Relaxed structures from a DFT study of Zn on Hf's site near the interface of amorphous HfO2 on amorphous InGaZn4O7

They can include metastable forms and reference structures, such as a clean host or a free molecule. Learned potentials proposed many of the starting structures, and made any amorphous part.

A periodic cell (Ga11Hf39In11O157Zn45, charge -1, net moment 1 μB), relaxed in HSE06:
263
Lattice="11 0 0 0 11 0 0 0 26.5684" pbc="T T T"
O 4.675 2.683 0.116
O 4.383 8.522 0.132
O 2.905 6.428 0.584
O 10.904 7.072 0.557
In 1.389 2.542 0.74
O 9.692 9.496 0.872
O 6.739 8.956 0.953
Zn 7.297 7.083 1.124
Zn 0.169 10.756 1.071
O 6.122 5.512 1.341
O 1.195 4.474 1.441
Zn 2.826 8.35 1.378
Zn 5.868 1.7 1.463
O 1.821 9.918 1.6
In 7.955 10.494 1.57
O 5.105 10.911 1.568
Zn 4.369 6.047 1.945
O 10.834 1.567 1.992
Zn 3.268 0.077 2.173
Zn 10.147 7.891 2.182
O 7.812 1.378 2.353
O 2.566 1.884 2.428
Zn 5.487 9.142 2.543
O 5.485 3.123 2.689
O 8.89 4.098 2.693
Zn 6.919 4.355 2.708
Ga 9.292 2.335 2.76
O 8.408 7.21 2.79
O 4.177 7.793 2.87
Zn 1.447 5.142 3.178
O 3.437 5.393 3.586
O 7.017 9.925 3.6
Zn 0.971 1.842 3.681
In 3.719 3.179 3.683
O 0.101 6.486 3.67
O 10.235 9.149 3.922
O 3.959 10.584 4.04
In 9.041 5.677 4.131
Zn 5.76 0.224 4.403
O 1.716 3.519 4.423
Zn 8.192 8.638 4.414
O 9.967 1.867 4.499
O 7.093 4.862 4.636
Ga 3.599 7.021 4.595
O 2.171 8.329 4.622
Zn 10.128 10.927 4.723
Ga 0.383 7.936 4.776
O 1.257 0.288 5.1
O 4.965 2.067 5.065
Ga 2.715 10.014 5.185
Zn 6.326 3.352 5.473
O 8.275 7.174 5.676
O 5.04 7.375 5.685
Zn 1.048 4.664 5.899
O 10.043 4.942 5.865
Zn 9.562 3.044 6.093
Zn 6.519 6.134 6.083
O 8.905 10.422 6.133
O 2.381 6.068 6.268
O 6.005 10.84 6.396
O 0.073 7.92 6.582
Ga 1.18 1.329 6.65
O 7.76 2.412 6.739
Zn 4.66 1.289 6.787
Zn 5.35 8.966 6.755
O 0.464 2.975 6.925
O 5.367 4.514 6.901
O 3.289 9.485 6.898
Ga 7.677 0.501 6.955
In 9.464 6.554 7.325
O 2.842 1.109 7.417
Zn 10.181 9.557 7.376
Zn 3.709 5.29 7.49
Zn 1.996 7.655 7.546
O 0.126 0.276 7.733
O 7.646 5.513 7.999
In 6.594 3.648 8.418
O 6.34 8.329 8.358
O 5.245 2.018 8.51
Ga 2.665 10.446 8.487
Zn 0.649 3.875 8.719
O 10.69 5.564 8.727
O 7.697 0.249 8.762
O 3.502 6.889 8.847
O 9.39 8.382 8.759
O 2.618 4.138 8.901
O 1.464 9.075 8.851
Zn 3.33 2.347 9.22
Ga 0.263 0.91 9.463
Zn 4.643 8.345 9.486
Zn 5.75 0.535 9.633
In 6.752 6.453 9.612
O 4.2 10.242 9.607
O 2.062 0.768 9.849
O 10.697 2.579 9.812
In 7.702 9.334 9.816
O 5.368 4.893 10.034
In 10.936 8.936 10.3
O 7.379 3.108 10.396
In 3.324 5.511 10.447
O 10.128 10.873 10.411
Zn 8.274 1.337 10.452
Ga 10.285 5.916 10.457
O 8.441 6.109 10.875
O 6.09 7.986 10.86
O 4.098 2.081 11.046
O 0.518 7.122 11.071
O 6.917 10.978 11.104
Zn 5.588 3.35 11.37
O 8.947 8.863 11.493
Zn 8.436 4.255 11.625
In 3.348 10.974 11.551
O 10.435 4.545 11.695
Zn 10.764 2.615 11.776
O 1.608 9.8 11.924
O 3.729 6.945 12.017
O 2.325 4.609 12.062
Zn 2.061 7.952 12.168
O 9.087 1.584 12.318
Zn 9.43 10.603 12.278
Zn 2.755 2.67 12.377
Zn 8.329 7.376 12.548
Ga 5.182 7.949 12.589
O 4.748 9.739 12.575
O 1.047 1.811 12.928
Zn 6.397 10.785 12.966
Zn 0.555 5.448 13.066
O 5.163 4.017 13.172
O 6.575 7.039 13.417
O 3.752 0.916 13.468
O 8.178 4.085 13.539
Zn 3.481 5.078 13.631
Zn 1.061 10.832 13.684
O 6.549 1.618 13.798
O 1.422 7.097 13.77
Ga 8.279 2.261 13.897
O 9.578 6.631 13.869
O 10.22 9.938 13.906
Zn 6.499 5.096 13.981
O 7.224 9.614 14.306
O 2.961 3.178 14.36
Zn 10.764 8.084 14.369
O 10.927 4.223 14.58
Zn 4.092 10.247 14.611
Hf 4.814 2.237 14.685
O 4.553 8.197 14.699
O 2.209 9.683 14.864
Hf 1.136 2.658 14.958
O 9.319 1.515 15.21
Hf 9.277 5.204 15.314
O 3.141 5.737 15.432
Hf 2.611 7.686 15.424
Hf 8.8 10.314 15.44
O 0.992 0.812 15.534
Hf 6.562 7.869 15.533
O 7.289 5.905 15.597
O 4.782 0.698 16.031
O 5.105 3.755 16.065
O 8.505 8.348 16.147
O 8.134 3.73 16.192
O 0.683 7.898 16.157
O 7.561 0.448 16.594
O 1.836 3.3 16.735
O 10.311 9.963 16.689
Hf 1.362 10.255 16.847
O 5.45 6.625 17.01
O 5.905 9.14 17.01
Hf 3.408 4.595 17.125
O 9.807 5.998 17.054
O 2.98 8.793 17.141
Hf 8.719 2.091 17.272
Hf 6.636 4.772 17.399
Hf 10.181 7.979 17.528
Hf 5.856 0.115 17.678
O 10.247 3.483 17.901
O 1.94 0.723 18.016
Hf 4.529 7.973 18.169
O 10.153 1.031 18.317
O 2.972 6.257 18.252
O 7.311 2.989 18.411
Hf 0.916 2.323 18.492
O 4.942 4.365 18.507
O 0.571 9.25 18.613
O 7.75 5.909 18.76
O 2.45 3.797 19.037
O 8.832 8.715 18.967
O 4.773 9.913 18.984
O 7.523 0.448 19.062
Hf 9.663 5.076 19.123
O 5.066 1.527 19.164
O 0.148 6.71 19.178
Hf 9.328 10.695 19.637
O 5.644 7.426 19.831
Hf 1.835 5.678 19.953
Hf 4.211 3.257 20.064
Hf 7.694 7.639 20.246
O 0.216 4.421 20.336
O 0.732 1.876 20.444
Hf 7.322 2.102 20.44
O 8.807 3.655 20.408
Hf 1.201 8.936 20.423
Hf 4.419 0.052 20.565
O 2.75 7.562 20.612
O 2.465 10.433 20.627
O 9.08 1.215 20.96
O 9.008 6.38 20.98
O 10.891 10.386 21.003
O 5.913 3.506 21.087
O 3.412 1.744 21.196
O 3.347 4.881 21.224
O 8.354 9.558 21.328
O 6.216 0.534 21.442
Hf 10.297 2.87 21.547
Hf 4.688 7.397 21.67
O 4.761 9.445 21.84
Hf 1.658 0.845 21.972
O 6.744 7.936 22.143
O 0.018 8.115 22.068
O 1.214 5.975 22.291
O 7.65 2.504 22.73
O 1.314 2.964 22.731
O 5.675 5.903 22.663
Hf 10.062 6.266 22.667
Hf 6.604 9.981 22.68
Hf 9.952 9.955 22.81
O 10.796 0.959 23.029
Hf 6.292 4.013 23.049
O 10.104 4.306 22.952
O 1.669 9.791 23.009
Hf 2.498 4.447 23.051
O 4.263 3.468 23.449
O 3.562 7.452 23.355
Hf 1.566 7.763 23.478
O 8.951 7.86 23.65
O 8.266 10.709 23.7
O 2.683 0.985 23.77
O 7.925 5.191 23.878
Hf 7.032 7 24.11
O 5.7 0.419 24.203
O 6.036 8.799 24.51
Hf 7.614 1.446 24.566
O 0.031 6.727 24.592
Zn 0.045 2.084 24.653
O 2.425 5.681 24.732
O 10.762 9.595 24.694
Hf 4.263 1.895 24.821
Zn 9.335 4.141 24.775
O 6.315 3.039 24.892
Hf 1.934 10.514 24.971
O 9.19 2.303 25.303
O 5.528 6.018 25.288
O 2.156 8.477 25.294
Hf 3.881 7.12 25.406
O 0.195 3.964 25.605
Hf 9.848 8.08 25.674
O 3.702 0.027 25.835
O 2.739 2.982 25.768
O 8.12 7.126 25.933
O 0.841 0.85 26.066
Hf 5.527 10.097 26.08
Zn 5.657 4.352 26.339
Hf 1.081 5.609 26.328
O 7.104 0.459 26.386

A periodic cell (Ga11Hf39In11O157Zn45, charge -2), relaxed in HSE06:
263
Lattice="11 0 0 0 11 0 0 0 26.5684" pbc="T T T"
O 4.35 8.56 0.052
In 1.227 2.626 0.555
O 2.951 6.441 0.597
O 10.921 7.132 0.58
O 9.732 9.497 0.942
O 6.712 8.922 0.966
Zn 7.332 7.097 1.124
Zn 0.258 10.708 1.21
O 6.186 5.528 1.317
Zn 5.96 1.732 1.363
Zn 2.856 8.341 1.358
O 1.352 4.515 1.483
O 5.135 10.966 1.544
In 7.97 10.462 1.562
O 1.854 9.852 1.807
Zn 4.39 5.967 1.897
O 10.801 1.586 1.954
Zn 3.29 0.119 2.144
Zn 10.18 7.896 2.22
O 7.768 1.38 2.322
O 2.524 1.892 2.347
O 5.317 3.217 2.409
Zn 5.503 9.188 2.527
Ga 9.263 2.321 2.734
O 8.831 4.077 2.708
Zn 6.854 4.311 2.707
O 8.431 7.216 2.803
O 4.257 7.779 2.803
Zn 1.474 5.159 3.223
Zn 0.966 1.867 3.601
In 3.679 3.165 3.602
O 3.471 5.419 3.62
O 7.059 9.934 3.594
O 0.1 6.467 3.706
O 10.267 9.132 3.962
O 4.005 10.555 4.013
In 9.007 5.662 4.124
Zn 5.795 0.238 4.367
O 1.716 3.502 4.437
Zn 8.21 8.628 4.413
O 9.949 1.85 4.472
Ga 3.707 7.097 4.478
O 7.024 4.87 4.609
O 2.216 8.293 4.659
Zn 10.152 10.921 4.724
Ga 0.418 7.909 4.805
O 4.991 2.089 4.974
O 1.278 0.294 5.071
Ga 2.734 10.018 5.15
Zn 6.309 3.372 5.515
O 8.243 7.162 5.681
O 5.037 7.398 5.692
Zn 0.989 4.619 5.916
O 9.982 4.914 5.86
Zn 9.536 3.011 6.07
Zn 6.494 6.141 6.089
O 8.915 10.445 6.138
O 2.233 5.987 6.443
O 6.011 10.867 6.366
Ga 1.188 1.327 6.623
O 0.035 7.907 6.593
Zn 4.648 1.303 6.724
O 7.74 2.419 6.736
Zn 5.332 9 6.766
O 0.411 2.939 6.932
O 5.349 4.52 6.92
O 3.336 9.582 6.873
Ga 7.671 0.51 6.952
In 9.439 6.538 7.321
O 2.845 1.169 7.408
Zn 10.164 9.549 7.374
Zn 3.669 5.252 7.503
O 0.178 0.234 7.723
Zn 1.885 7.525 7.653
O 7.625 5.512 8.013
In 6.576 3.649 8.442
O 6.326 8.339 8.361
O 5.248 2.006 8.474
Ga 2.658 10.439 8.458
Zn 0.643 3.869 8.716
O 10.677 5.559 8.725
O 7.696 0.248 8.758
O 9.381 8.38 8.765
O 2.603 4.112 8.938
O 3.507 6.865 8.888
O 1.483 9.037 8.851
Zn 3.329 2.324 9.201
Ga 0.259 0.903 9.445
Zn 4.627 8.341 9.494
Zn 5.741 0.529 9.613
In 6.735 6.452 9.627
O 4.193 10.239 9.596
O 2.057 0.74 9.831
O 10.688 2.567 9.807
In 7.693 9.33 9.818
O 5.372 4.873 10.049
In 10.94 8.938 10.302
O 7.375 3.097 10.406
O 10.124 10.87 10.402
Zn 8.269 1.329 10.457
In 3.327 5.484 10.472
Ga 10.272 5.909 10.457
O 8.431 6.103 10.881
O 6.075 7.982 10.87
O 4.096 2.067 11.031
O 0.51 7.114 11.058
O 6.905 10.975 11.097
Zn 5.585 3.325 11.387
O 8.941 8.858 11.494
In 3.341 10.962 11.537
Zn 8.425 4.25 11.64
O 10.424 4.535 11.693
Zn 10.754 2.604 11.773
O 1.6 9.784 11.909
O 3.725 6.923 12.046
O 2.312 4.59 12.073
Zn 2.054 7.935 12.163
O 9.077 1.576 12.327
Zn 9.418 10.598 12.278
Zn 2.752 2.651 12.381
Zn 8.328 7.373 12.559
Ga 5.17 7.943 12.615
O 4.742 9.737 12.568
O 1.035 1.8 12.925
Zn 6.39 10.787 12.966
Zn 0.521 5.444 13.082
O 5.151 4.014 13.176
O 6.576 7.03 13.422
O 3.742 0.919 13.45
O 8.165 4.076 13.549
Zn 3.463 5.074 13.639
Zn 1.05 10.829 13.683
O 6.538 1.621 13.796
O 1.406 7.089 13.762
Ga 8.274 2.255 13.92
O 9.576 6.613 13.875
O 10.214 9.934 13.901
Zn 6.489 5.088 13.996
O 7.234 9.617 14.295
O 2.947 3.171 14.365
Zn 10.749 8.079 14.383
O 10.906 4.213 14.587
Zn 4.078 10.247 14.601
Hf 4.803 2.244 14.69
O 4.553 8.195 14.682
O 2.196 9.674 14.848
Hf 1.123 2.653 14.966
O 9.326 1.51 15.224
Hf 9.265 5.195 15.343
O 3.129 5.74 15.438
Hf 2.597 7.686 15.415
Hf 8.803 10.32 15.446
O 1.004 0.806 15.532
Hf 6.566 7.873 15.538
O 7.287 5.903 15.605
O 4.76 0.687 16.017
O 5.089 3.752 16.062
O 8.506 8.346 16.142
O 8.12 3.712 16.202
O 0.676 7.854 16.155
O 7.536 0.457 16.571
O 1.805 3.318 16.736
O 10.33 9.94 16.665
Hf 1.371 10.26 16.862
O 5.444 6.632 17
O 5.905 9.143 17.003
Hf 3.386 4.616 17.146
O 9.789 5.991 17.08
O 2.979 8.797 17.121
Hf 8.685 2.086 17.327
Hf 6.634 4.789 17.42
Hf 10.192 7.974 17.543
Hf 5.834 0.125 17.669
O 1.946 0.733 18.017
O 10.21 3.473 17.974
Hf 4.518 7.964 18.167
O 10.167 1.006 18.274
O 2.993 6.273 18.29
Hf 0.903 2.329 18.502
O 7.343 3.076 18.475
O 4.931 4.373 18.491
O 0.593 9.234 18.601
O 7.721 5.942 18.768
O 8.819 8.764 18.947
O 7.547 0.556 19.012
O 2.436 3.806 19.037
O 4.751 9.918 18.965
O 5.031 1.535 19.109
Hf 9.634 5.098 19.19
O 0.182 6.706 19.18
Hf 9.317 10.739 19.632
O 5.618 7.469 19.839
Hf 1.827 5.65 20.032
Hf 4.215 3.26 20.056
Hf 7.678 7.691 20.244
O 0.701 1.856 20.431
O 0.199 4.428 20.389
Hf 1.153 8.89 20.438
Hf 4.38 0.068 20.541
Hf 7.327 2.155 20.497
O 8.801 3.731 20.556
O 2.43 10.4 20.642
O 2.722 7.551 20.68
O 9.082 6.483 20.874
O 9.094 1.275 20.952
O 5.924 3.604 21.045
O 10.848 10.345 20.98
O 3.399 1.748 21.174
O 3.355 4.797 21.239
O 8.332 9.616 21.298
O 6.194 0.574 21.363
Hf 10.346 2.886 21.632
Hf 4.661 7.525 21.692
O 4.73 9.553 21.882
Hf 1.625 0.819 21.963
O 6.728 8.031 22.128
O 10.974 8.03 22.057
O 1.283 5.886 22.297
O 1.394 2.959 22.632
O 5.495 6.003 22.671
Hf 9.883 6.221 22.712
Hf 6.604 10.123 22.706
O 7.458 2.468 22.759
Hf 9.863 9.913 22.764
O 10.777 0.931 22.98
Hf 6.395 4.204 22.973
O 1.538 9.703 23.023
O 10.096 4.256 23.115
Hf 2.567 4.391 23.081
O 7.978 5.644 23.187
Hf 1.532 7.644 23.441
O 3.55 7.587 23.409
O 4.475 3.497 23.589
O 8.257 10.9 23.649
O 2.693 0.859 23.707
O 8.947 8.081 23.682
Hf 7.029 7.148 24.11
O 5.674 0.47 24.202
O 6.053 8.908 24.468
O 10.953 6.762 24.571
Hf 7.368 1.638 24.738
O 2.38 5.705 24.723
O 10.632 9.808 24.783
Zn 10.408 0.874 24.893
Hf 4.045 1.906 24.869
O 7.331 3.817 24.876
Zn 9.415 3.833 24.905
Hf 1.952 10.416 24.953
O 5.593 6.122 25.272
O 2.024 8.412 25.327
Hf 3.873 7.103 25.393
O 9.137 2.009 25.545
Hf 9.857 8.143 25.686
O 2.732 2.994 25.755
O 3.66 0.034 25.871
O 0.003 4.084 25.948
O 8.159 7.134 25.906
O 5.66 2.42 26.093
Hf 5.527 10.133 26.059
O 0.904 0.694 26.157
Zn 6.104 4.428 26.249
O 7.235 0.222 26.314
Hf 1.074 5.664 26.386

A periodic cell (Ga11Hf39In11O157Zn45, charge -2), relaxed in HSE06:
263
Lattice="11 0 0 0 11 0 0 0 26.5684" pbc="T T T"
O 4.383 8.583 0.119
In 1.271 2.653 0.532
O 2.909 6.495 0.649
O 10.913 7.177 0.614
O 9.691 9.554 0.925
O 6.731 8.997 0.968
Zn 0.192 10.805 1.033
Zn 7.298 7.135 1.15
O 6.142 5.56 1.338
Zn 5.893 1.786 1.372
O 1.381 4.509 1.413
Zn 2.84 8.389 1.423
O 5.124 10.986 1.54
In 7.954 10.541 1.586
O 1.802 9.928 1.673
O 10.802 1.643 1.923
Zn 4.384 6.056 1.954
Zn 3.26 0.147 2.077
Zn 10.142 7.997 2.217
O 7.779 1.45 2.325
O 2.544 1.952 2.27
Zn 5.479 9.207 2.536
O 5.429 3.198 2.604
Ga 9.276 2.382 2.731
O 8.873 4.146 2.695
Zn 6.898 4.386 2.71
O 8.412 7.271 2.816
O 4.214 7.822 2.887
Zn 1.468 5.176 3.16
Zn 0.979 1.875 3.554
In 3.686 3.191 3.605
O 3.45 5.422 3.602
O 7.022 9.984 3.607
O 0.114 6.491 3.694
O 10.247 9.171 3.961
O 3.951 10.641 3.988
In 9.034 5.72 4.124
Zn 5.747 0.271 4.39
O 1.707 3.517 4.387
Zn 8.182 8.689 4.433
O 9.953 1.898 4.464
O 7.078 4.907 4.635
Ga 3.611 7.05 4.592
O 2.183 8.358 4.619
Zn 10.142 10.971 4.706
Ga 0.403 7.947 4.788
O 1.264 0.341 5.049
O 4.961 2.111 5.027
Ga 2.718 10.059 5.137
Zn 6.302 3.401 5.468
O 8.266 7.216 5.688
O 5.022 7.401 5.721
Zn 1.035 4.682 5.856
O 10.024 4.967 5.86
Zn 9.55 3.064 6.058
Zn 6.513 6.177 6.086
O 8.892 10.47 6.109
O 2.355 6.085 6.239
O 5.979 10.873 6.396
Ga 1.191 1.37 6.603
O 0.078 7.951 6.594
O 7.747 2.447 6.729
Zn 4.657 1.348 6.763
Zn 5.295 8.989 6.824
Ga 7.654 0.535 6.936
O 0.458 3.006 6.903
O 5.36 4.538 6.909
O 3.266 9.544 6.876
In 9.46 6.578 7.317
Zn 10.162 9.596 7.338
O 2.843 1.162 7.396
Zn 3.704 5.346 7.457
Zn 2.002 7.694 7.541
O 0.14 0.305 7.694
O 7.637 5.554 8.004
In 6.591 3.69 8.423
O 6.267 8.361 8.42
O 5.237 2.058 8.508
Ga 2.672 10.492 8.478
O 7.684 0.283 8.746
Zn 0.64 3.91 8.689
O 10.684 5.598 8.72
O 9.358 8.431 8.729
O 3.494 6.908 8.771
O 2.599 4.179 8.922
O 1.477 9.117 8.866
Zn 3.325 2.393 9.213
Ga 0.268 0.953 9.421
Zn 5.752 0.555 9.602
In 6.753 6.514 9.615
O 4.196 10.276 9.626
Zn 4.568 8.334 9.682
O 2.065 0.824 9.823
O 10.686 2.616 9.794
In 7.683 9.378 9.829
O 5.37 4.959 10.062
In 10.89 8.97 10.237
Zn 8.28 1.381 10.438
O 7.379 3.154 10.402
In 3.316 5.576 10.422
O 10.126 10.925 10.372
Ga 10.301 5.951 10.454
O 8.463 6.132 10.869
O 6.238 8.061 10.926
O 0.518 7.183 11.036
O 6.923 0.043 11.098
O 4.079 2.16 11.054
Zn 5.581 3.409 11.381
O 8.988 8.906 11.484
In 3.365 0.049 11.555
Zn 8.466 4.29 11.623
O 3.76 7.35 11.577
O 10.492 4.586 11.692
Zn 10.777 2.644 11.757
O 1.612 9.934 11.962
Zn 2.038 8.066 12.094
O 2.453 4.752 12.155
O 9.104 1.621 12.308
Zn 9.488 10.649 12.256
Zn 2.767 2.744 12.408
Zn 8.324 7.416 12.528
Ga 5.196 8.024 12.601
O 4.784 9.829 12.609
O 1.055 1.91 12.95
Zn 6.446 10.834 12.967
Zn 0.602 5.484 13.071
O 5.185 4.036 13.216
O 6.572 7.034 13.404
O 3.759 0.986 13.471
O 8.22 4.113 13.536
O 1.484 7.154 13.694
Zn 1.084 10.894 13.709
O 6.578 1.645 13.829
Zn 3.517 5.006 13.827
Ga 8.307 2.294 13.896
O 9.582 6.663 13.87
O 10.239 9.974 13.892
Zn 6.547 5.11 13.986
Zn 10.783 8.115 14.319
O 7.242 9.605 14.287
O 2.965 3.182 14.413
O 10.954 4.29 14.604
O 4.55 8.147 14.604
Zn 4.109 10.288 14.59
Hf 4.836 2.244 14.724
O 2.244 9.734 14.894
Hf 1.133 2.702 15.009
O 9.34 1.53 15.202
Hf 9.305 5.254 15.354
Hf 2.607 7.715 15.39
Hf 8.809 10.326 15.423
O 0.999 0.844 15.548
O 3.093 5.763 15.546
Hf 6.576 7.867 15.519
O 7.313 5.919 15.613
O 4.801 0.683 16.026
O 5.084 3.767 16.097
O 0.675 7.864 16.096
O 8.517 8.353 16.138
O 8.165 3.75 16.191
O 7.577 0.442 16.588
O 10.337 9.959 16.64
O 1.831 3.342 16.781
Hf 1.386 10.271 16.868
O 5.438 6.582 17.006
O 5.899 9.116 16.969
O 9.853 6.009 17.119
O 2.982 8.738 17.137
Hf 8.738 2.095 17.261
Hf 3.407 4.633 17.259
Hf 6.638 4.734 17.423
Hf 10.189 8.003 17.499
Hf 5.872 0.092 17.697
O 10.236 3.479 17.931
O 1.956 0.739 18.02
Hf 4.539 7.918 18.175
O 10.144 1 18.288
O 7.3 2.928 18.393
Hf 0.9 2.325 18.518
O 3.049 6.259 18.464
O 4.96 4.311 18.564
O 0.577 9.225 18.557
O 7.742 5.846 18.762
O 8.845 8.661 18.962
O 4.776 9.865 18.957
O 7.497 0.369 19.064
O 2.458 3.768 19.094
O 5.067 1.472 19.171
Hf 9.657 5.075 19.205
O 0.253 6.744 19.356
Hf 9.32 10.66 19.625
O 5.644 7.428 19.862
Hf 4.211 3.184 20.132
Hf 1.845 5.542 20.193
Hf 7.696 7.642 20.299
O 0.681 1.779 20.419
Hf 7.296 2.055 20.446
O 8.8 3.617 20.424
O 0.2 4.333 20.372
Hf 1.087 8.7 20.392
O 2.438 10.225 20.585
Hf 4.374 10.965 20.554
O 9.062 1.163 20.929
O 2.665 7.434 20.913
O 9.006 6.344 20.978
O 10.857 10.212 20.961
O 5.927 3.478 21.106
O 3.351 1.632 21.155
O 8.323 9.517 21.295
O 6.172 0.52 21.424
O 3.326 4.649 21.386
Hf 10.276 2.776 21.593
Hf 4.694 7.392 21.729
Hf 1.599 0.641 21.872
O 4.76 9.438 21.87
O 10.971 7.905 22.071
O 6.743 7.946 22.189
O 1.235 5.727 22.404
O 5.658 5.881 22.647
O 7.638 2.459 22.704
O 1.262 2.82 22.709
Hf 6.623 10.019 22.685
Hf 9.923 6.141 22.783
Hf 9.97 9.836 22.839
O 10.801 0.816 22.916
O 1.484 9.61 22.982
Hf 6.399 4.051 23.06
O 10.092 4.163 23.053
Hf 2.505 4.215 23.296
O 3.649 7.488 23.45
Hf 1.609 7.553 23.402
O 2.664 0.726 23.641
O 4.477 3.405 23.585
O 8.075 5.459 23.58
O 8.286 10.749 23.63
O 8.951 8.004 23.709
Hf 7.03 7.088 24.162
O 5.711 0.562 24.256
Zn 0.317 2.054 24.449
O 6.099 8.924 24.514
Hf 7.715 1.459 24.61
O 10.985 6.743 24.605
Hf 4.049 1.805 24.845
O 2.394 5.708 24.773
O 10.713 9.699 24.801
Zn 9.218 3.982 24.885
Hf 1.845 10.373 24.921
O 7.107 3.492 25.011
O 9.489 2.035 25.106
O 2.352 2.981 25.188
O 5.566 6.081 25.285
O 2.089 8.378 25.276
Hf 3.872 7.129 25.473
Hf 9.847 8.136 25.699
O 3.631 10.985 25.839
O 10.896 4.171 25.911
O 8.127 7.145 25.956
O 0.931 0.817 26.058
Hf 5.532 10.174 26.08
Zn 5.873 4.364 26.298
O 7.211 0.426 26.356
O 4.974 2.623 26.419
Hf 1.028 5.719 26.367
